First-principles data

compound & space group & functional & heat of formation [eV/atom] \\
\hline
trigonal AuScSe$_2$ & P$\bar{3}$m1, trigonal & vdW-DF3-opt2 & -0.93 \\